A P-for-S substitution (site 2 of 5) in ordered Mg$_{0.2}$Cd$_{0.8}$S (space group No. 8) (1 in every 15 substituted) was studied in r²SCAN, where its max. atomic spin moment m$_s$ equals 0.299 μ_B. Within GGA-PBEsol, SrCa2CuF8 (space group P-1) is found to have a max. atomic spin moment m$_s$ of 0.708 μ_B.